Calculated properties

| Crystal | Symmetry | Functional | Formation energy [eV per atom] | experimental value |
|---|---|---|---|---|
| tetragonal SnAlHf₆ | P4/mmm | r2SCAN meta-GGA | -0.25 | - |
| monoclinic BeH₂Br₂ | C2/c | r2SCAN+rVV10 | -0.67 | - |
| BCT-ZnO | - | r2SCAN meta-GGA | -1.60 | ZnO (wurtzite, P63mc): formation enthalpy = -350.5 kJ/mol (298.15 K) |
| LaYMg2Ni8 | R3m | r2SCAN meta-GGA | -0.29 | - |
| rhombohedral In₂Cd₃Se₃S₃ | R3 | r2SCAN+rVV10 | -0.71 | - |
| triclinic C₁₃H₁₅NO₄ | P-1 | r2SCAN+rVV10 | -0.20 | - |
| tetragonal In₂LaGe | P4/mmm | r2SCAN meta-GGA | -0.54 | - |
| orthorhombic CuTb₂RbS₄ | Cmcm | r2SCAN meta-GGA | -1.93 | - |
| rhombohedral TiY₃K₃S₈ | R-3m | r2SCAN+rVV10 | -2.03 | - |
| KSO2Br | Pmmn | r2SCAN+rVV10 | -1.47 | - |
| triclinic Cd₂CP₂O₆Cl₂·5H₂O | P-1 | r2SCAN+rVV10 | -1.32 | - |
| tetragonal Ga₂Pt₂CoMnTi₂ | P-4m2 | r2SCAN meta-GGA | -0.65 | - |